Calculated properties

r²SCAN predicts that ordered Cd0.8Zn0.2S0.2Te0.8 (space group Imm2, No. 44) has a theoretical bandgap of 1.15 eV.
HSE06 gives Nb2YO6 (space group C2/m, No. 12) a theoretical bandgap of 0.00 eV.